{"compound": "Sm2Cu2In", "space_group": "Cmmm", "method": "MACE-MPA-0 (machine-learned potential)", "formation energy from the elements [eV/atom]": -0.4}